Calculated properties

crystal; space group; case; functional; result
orthorhombic cobalt diboride (CoB2); Pmmn; -; DFT-PBEsol; N(E) within ~0.2 eV of E_F 0.641 states/eV per atom
VIr2Zn; P4/mmm; -2% biaxial strain in the (001) plane; OFR2; "N(E) within ~0.2 eV of E_F 0.781 states/eV per atom; Fermi-surface average of v_F 4.894 10⁵ m/s; strain energy 9.340 meV per atom; ⟨σ_∥⟩ (tension positive) -5.358 GPa"
rhombohedral Y3B2; R-3m; -; rVV10; N(E) within ~0.2 eV of E_F 1.147 states/eV per atom
B2 AuMg; -; (001)-plane biaxial strain: +1.5%; SOGGA; "N(E) within ~0.2 eV of E_F 0.280 states/eV per atom; Fermi-surface average of v_F 13.40 10⁵ m/s; strain energy 0.886 meV per atom; ⟨σ_∥⟩ (tension positive) 0.868 GPa"
Si7C; P-4m2; at 10 GPa; DFT-PBEsol; N(E) within ~0.2 eV of E_F 0.079 states/eV per atom
tetragonal Zr2TaRh; P4/mmm; -; DFT-r2SCAN; "N(E) within ~0.2 eV of E_F 0.788 states/eV per atom; Fermi-surface average of v_F 4.087 10⁵ m/s; Drude plasma energy ħω_p averaged over directions 4.690 eV; unscreened plasma energy in the basal plane 5.254 eV; intraband plasma energy for polarisation parallel to the c axis 3.281 eV; mean ρ_0 × λ over crystal directions 11.18 10⁻¹⁶ Ω m²"
Ag2In; Cm; -; DFT-HSE06; N(E) within ~0.2 eV of E_F 0.238 states/eV per atom
orthorhombic Sr2PdGa3; Pmm2; -; SCAN; N(E) within ~0.2 eV of E_F 0.582 states/eV per atom
Ti2Cu2Si2AsP; P4mm; -; DFT-r2SCAN; N(E) within ~0.2 eV of E_F 0.261 states/eV per atom
cubic V3In; Pm-3n; -; vdW-DF3-opt1; N(E) within ~0.2 eV of E_F 1.938 states/eV per atom
trigonal MgYZnGe2; P3m1; -; DFT-HSE06; "N(E) within ~0.2 eV of E_F 0.338 states/eV per atom; VRH shear modulus G 29.21 GPa; isotropic Young's modulus in the Voigt–Reuss–Hill (VRH) scheme 76.34 GPa; C11 111.0 GPa; C12 43.02 GPa; C13 46.95 GPa"
Zr3NbGa2C2; P3m1; on the lattice of Zr3NbAl2C2; revTPSS; N(E) within ~0.2 eV of E_F 0.362 states/eV per atom